crystal  space group  system  theory  density of states N(E) averaged over approximately EF ± 0.4 eV [states/eV per atom]
monoclinic VW3Cr2B4  C2  neutral vacancy on the W sublattice (site 1 of 2), calculated in a cell of 30 atoms  v2-sregTM  0.453
tetragonal CaRhNiSi2  I-4m2  -  DFT-HSE06  0.406
cubic MgHfNiZn  F-43m  In replacing Mg, 1 out of 8  DFT-PBEsol  0.481
monoclinic ordered MgHf0.5Zr1.5N3  C2/m  -  DFT-PBEsol  0.214